First-principles data

| Formula | Space group | Theory | Result |
|---|---|---|---|
| lanthanum iridium copper germanide La2Ir4CuGe3 | P-4m2 | r2SCAN | ε_2^inter(3 eV) 12; ε_2^inter(5 eV) 8.2 |
| NaPt3O4 | Pm-3n | r2SCAN | ε_2^inter(0.5 eV) 13; ε_2^inter(0.75 eV) 6.0; ε_2^inter(1 eV) 6.8; ε_2^inter(1.25 eV) 6.9; ε_2^inter(1.5 eV) 9.8; ε_2^inter(2 eV) 6.4 |
| CaAgSn3 intermetallic | Cmmm | r2SCAN | ε_2^inter(0.5 eV) 88; ε_2^inter(0.75 eV) 49; ε_2^inter(1 eV) 25; ε_2^inter(1.25 eV) 22; ε_2^inter(1.5 eV) 24; ε_2^inter(2 eV) 19 |
| IrY8Ge3Te4 | R-3m | r2SCAN+rVV10 | ε_2^inter(3 eV) 12; ε_2^inter(5 eV) 10 |
| Hf3Zn4Ga2 | C2/m | r2SCAN | ε_2^inter(0.5 eV) 19; ε_2^inter(0.75 eV) 21; ε_2^inter(1 eV) 22; ε_2^inter(1.25 eV) 22; ε_2^inter(1.5 eV) 22; ε_2^inter(2 eV) 19 |
| TiAgAuZn intermetallic | F-43m | r2SCAN | ε_2^inter(3 eV) 11; ε_2^inter(5 eV) 11 |
| Nb2VW8 intermetallic | C2/m | r2SCAN | ε_2^inter(0.5 eV) 50; ε_2^inter(0.75 eV) 36; ε_2^inter(1 eV) 35; ε_2^inter(1.25 eV) 34; ε_2^inter(1.5 eV) 31; ε_2^inter(2 eV) 24 |
| copper tin sulfide Cu5Sn2S7 | C2 | r2SCAN | ε_2^inter(3 eV) 2.8; ε_2^inter(5 eV) 6.6 |